Simulation summary

At the r2SCAN level, orthorhombic Ca2Cu8Sb3As [Amm2] shows a density of states within about 0.4 eV of the Fermi level of 0.240 states/eV per atom and an energy of mixing from CaCu4Sb2 and CaCu4As2 in the P42/mnm structure of 6.176 meV/atom.
At the v2-sregTM level, orthorhombic La2Ni4AgGe3 [C222] shows a density of states within about 0.4 eV of the Fermi level of 0.724 states/eV per atom.
At the PBEsol level, Sr incorporated on the Ca sublattice (next to 4 Ca and 12 Pt) in monoclinic Ca3LaPt8 [Cm] (on 1 of 9 sublattice sites) shows a density of states within about 0.4 eV of the Fermi level of 0.592 states/eV per atom.
At the MGGAC level, cubic Ba2TiNbO6 [Fm-3m] (remark: doubtful) shows a density of states within about 0.4 eV of the Fermi level of 0.213 states/eV per atom.
At the HSE06 level, monoclinic SnGe2SiSe4S4 [P2] shows a calculated band gap of 2.97 eV.
At the PET-MAD-S 1.6 (machine-learned potential) level, the (0 1 0) surface plane of orthorhombic InPd4Sb3 [Imm2] (11.2-Å-thick slab) shows a surface energy of 1.01 J/m2.
At the r2SCAN level, orthorhombic Mn4Ir2Rh4Pt2Al3Ga [Fmm2] (remark: doubtful: it includes the strain energy of another functional's geometry) shows a formation energy of -0.81 eV/atom.
At the r2SCAN+rVV10 level, the (110) surface of W2Pt3Pd [Pmm2] (9.0 Å film) shows a density of states within about 0.2 eV of the Fermi level of 0.536 states/eV per atom.
According to PBEsol, Ca incorporated on the La sublattice in rhombohedral MgLa2GeO6 [R-3] (on 1 of 8 sublattice sites) (remark: doubtful: the moment doesn't fit the electron count, so bands are partly filled on this k-mesh) has a net spin moment of the cell of 0.501 μB and a largest spin moment on one atom of 0.026 μB.
According to SG4, the (11-20) surface plane of trigonal La2Ag2SiSn [P3m1] (7.0-Å-thick slab) has a density of states within about 0.2 eV of the Fermi level of 0.685 states/eV per atom.
According to HSEsol, the (1 0 0) surface plane of monoclinic RbMgMnCl6 [C2] (9.8-Å-thick slab) has a calculated band gap of 1.78 eV.
According to optPBE-vdW, the (0 1 0) surface plane of orthorhombic Sc3Rh [Pnma] (4.2-Å-thick slab) has a work function of 2.99 eV.
At the r2SCAN+SOC level, the (100) surface of Rb2PtTe2 [Immm] (6.0 Å film) shows a work function of 3.37 eV.
At the PET-OMat-S (machine-learned potential) level, Ti5MoMn6 [Immm] shows a shear modulus (Hill average) of 69.18 GPa, a Young's modulus (Hill average) of 183.6 GPa, a Poisson's ratio (Hill average) of 0.327, a longitudinal speed of sound in a polycrystal of 6.213 km/s, a transverse speed of sound in a polycrystal of 3.152 km/s and an elastic Debye temperature of 444.9 K.
According to PBEsol, monoclinic PbGe3Sn8S8Te2Se2 [Cm] (remark: doubtful: the gap is so narrow that the bands may be inverted) has an electron effective mass of 0.20 m_e.
According to PBEsol, a neutral In-on-Ni antisite in Zr2RhNiCu2In2 [P-4m2] (32-atom cell, from the pure elements) has a formation energy of 1.23 eV.
At the r2SCAN+D3(BJ) level, monoclinic Mg6W3O14N [Cm] (pair arrangement: intermediate) (remark: doubtful: it includes the strain energy of another functional's geometry) shows an interaction energy of the pair (negative for attraction) of -0.753 eV.
According to MACE-MPA-0 (machine-learned potential), neutral H in an interstitial position in monoclinic In5As2Sb3 [Cm] (30-atom supercell, referenced to the pure elements) has a formation energy of 0.99 eV.
At the r2SCAN level, tetragonal Hf3Zr2CN4 [I4mm] (remark: without LO-TO splitting) shows a highest zone-center phonon of 576 cm-1.
According to HSE06, RuIr3 [Pm-3m] has a calculated band gap of 0.00 eV.
At the PET-OMat-S (machine-learned potential) level, CdSn4Te5 [I4/mmm] shows a formation energy of -0.29 eV/atom.
At the PBEsol level, Ag4Cd8Tl4S15Cl [Cm] (remark: doubtful) shows a largest spin moment on one atom of 0.025 μB.
At the r2SCAN level, Cl substituting for Te in stannite Cu2CdSiTe4 [I-42m] (1 in 16) shows a lattice constant a of 6.125 Å, a lattice constant c of 11.94 Å, a mean distance from the doped site to its 4 nearest neighbours of 2.684 Å and a change in volume per atom of -0.041 %.
At the HSE06 level, the (0 0 1) surface plane of orthorhombic MgScNi [Cmcm] (7.5-Å-thick slab) shows a calculated band gap of 0.00 eV.